Computed values

When a sheet of Mo₂WS₃Te₃ [Cm] (layer count 1) is calculated with r2SCAN+rVV10, the energy of cleavage is 0.45 J/m^2. When orthorhombic antiperovskite Sr₃SiO is calculated with LAK (remark: doubtful: it includes the strain energy of another functional's geometry), the ΔEf is -1.45 eV atom⁻¹.